{"compound": "4H-SiC", "system": "Vac_C-Cl_C, 4H polytype, charge +2, spin 1/2, on the quasi-cubic site of C and the quasi-cubic site of C, about C1 symmetry, nucleus: Si with 4 C at 1.88 to 1.89 Å, 6.25 Å from the atom with the most spin", "method": "r2SCAN on HSE06 geometries", "Voronoi spin population of the atom [electrons]": 0.014}